Computed values

In2 Mn1 O8 Te1 (space group Cmmm), (100) surface plane, d_slab = 9.9 Å
functional: r²SCAN
remark: doubtful
magnetic moment per atom: 0.1 Bohr magnetons per atom

Bi2 Te3 (space group R3m)
functional: HISS
calculated E_g (direct): 0.848 eV
hole eff. mass (directional harmonic avg.): 0.216 m_0
expt.: Bi2 Te3 (R-3m): smallest direct gap = 0.18 eV, hole mass = 0.2 m_e (300 K)

Pt3SeTe5 (space group P31m), (10-10) surface, 6.0 Å film
functional: SG4
remark: doubtful: it includes the strain energy of another functional's geometry
surface energy σ: 0.9 J/m2

Ag1 Co3 (space group P-6m2), (11-20) surface plane, d_slab = 3.9 Å
functional: r²SCAN
DOS within ~0.2 eV of E_F: 0.606 states/eV per atom
spin polarisation near the Fermi level: -64.51 %
highest spin magnetic moment among all atomic sites: 2.085 μ_B

TaNi2Si2 (space group Fmmm)
functional: PBEsol
DOS within ~0.4 eV of E_F: 0.513 states/eV per atom

Cu2 La1 O4 Y1 (space group P-3m1), N_{O} (site 2 of 2), 1-in-16 replacement
functional: r²SCAN
calculated max. energy gap near E_F: 2.507 eV
calculated gap between the highest occupied and lowest unoccupied levels: 0.000 eV

Al2 As1 Ga2 P3 (space group Cmm2)
functional: GFN1-xTB (tight binding)
mean atomic volume: 22 Å³ per atom

Cd4 Cu1 In2 Na1 S8 (space group Amm2)
functional: WC
electron effective mass: 0.09 m_0

Ge1 In4 O2 Si1 (space group C2)
functional: SevenNet-l3i5 (machine-learned potential)
mean atomic volume: 23 Å³ per atom

Ag1 Ga3 La2 Pd2 Pt2 (space group I212121)
functional: LDA
remark: doubtful: it includes the strain energy of another functional's geometry
E_f: -0.8 eV/atom

BaRh2GaAs (space group I4mm), Bi substituting for As, 1 in 5
functional: r²SCAN
ΔE_sub: 1.5 eV

Co9 Nb2 W1 (space group P4/mmm)
functional: HSE06
DOS within ~0.4 eV of E_F: 0.496 states/eV per atom

Cu2 Rh1 Sc3 (space group P-3m1), (10-10) surface plane, d_slab = 11.8 Å
functional: r²SCAN
DOS within ~0.2 eV of E_F: 0.693 states/eV per atom

Al3 Ga1 N3 P1 (space group Pm), Cd_{Ga}, 1-in-4 replacement
functional: mBJ
remark: doubtful
cell spin magnetic moment: 0.500 μ_B
highest spin magnetic moment among all atomic sites: 0.092 μ_B

As1 Ga3 P1 Sb1 (space group P1), neutral Cu_{i}, 24-atom host supercell, chemical potentials taken from the elemental phases
functional: r2SCAN+D4
remark: doubtful: it includes the strain energy of another functional's geometry
energy of formation: 1.8 eV

Au1 In2 Ni1 (space group P-3m1), (11-20) surface plane, d_slab = 4.2 Å
functional: HISS
DOS within ~0.2 eV of E_F: 0.415 states/eV per atom

C1 Ge1 Si2 (space group C2/m), (010) surface plane, d_slab = 5.3 Å
functional: PBEsol
mean nearest-neighbour distance: 1.929 Å
slab thickness between the outermost nuclei: 4.495 Å
minimum nearest-neighbour distance: 1.339 Å

delta-Pd2Al3 (space group P-3m1), Lu substituting for Pd, 1 in 12
functional: HSE06
DOS within ~0.4 eV of E_F: 0.183 states/eV per atom

As1 La2 Sb1 (space group P63/mmc)
functional: MACE-MPA-0 (machine-learned potential)
B_0: 51 GPa

B2 VRu (space group Pm-3m), Cr substituting for V, 1 in 16
functional: r²SCAN
highest spin magnetic moment among all atomic sites: 3.143 μ_B

D024 TiPt3 (space group P63/mmc), (0001) surface plane, d_slab = 4.5 Å
functional: HSEsol
calculated band gap E_g: 0.0 eV

Br1 Ca1 H1 S1 (space group P63mc)
functional: PBEsol
E_f: -1.4 eV/atom

Hf3Cu2Zn9 (space group C2/m), neutral Zn-on-Hf antisite (18-fold site), 28-atom cell, from the pure elements
functional: MACE-MPA-0 (machine-learned potential)
energy of formation: 0.8 eV

orthorhombic MnCoSi
functional: r²SCAN
E_f: -0.5 eV/atom

Cu1 F6 Sb1 (space group Fm-3m), Bi_{Sb}, 1-in-4 replacement
functional: PBEsol
ΔE_sub: -0.4 eV

Ag1 Au2 Mg2 (space group P4/mbm), neutral Au_{Mg}, periodic cell with 30 atoms
functional: PBEsol
DOS within ~0.4 eV of E_F: 0.291 states/eV per atom

Ni7Sn8 (space group P2/m), neutral Sn vacancy (next to 5 Ni and 1 Sn), 30-atom cell
functional: r²SCAN
average displacement of first-nearest-neighbor atoms away from the defect site: 0.088 Å
maximum host-atom displacement Δr_max: 0.221 Å

Hf2 Pt3 (space group I4/mmm)
functional: HSE06
calculated band gap E_g: 0.0 eV

Mg3 Rh4 Ti1 (space group P4/mmm), Fe_{Rh}, 1-in-16 replacement
functional: PET-OMat-S (machine-learned potential)
ΔE_sub: 1.8 eV

Ga1 Ge2 V5 (space group C2/c)
functional: HSE06
DOS within ~0.4 eV of E_F: 0.549 states/eV per atom

Fe1 Sc5 Zn4 (space group P4/mmm), (110) surface plane, d_slab = 9.1 Å
functional: HSE12
remark: doubtful: it includes the strain energy of another functional's geometry
surface energy σ: 1.2 J/m2

Hf1 Te10 Ti4 (space group P-3m1), neutral Vac_{Ti} (site 1 of 2), periodic cell with 45 atoms
functional: HISS
DOS within ~0.4 eV of E_F: 0.303 states/eV per atom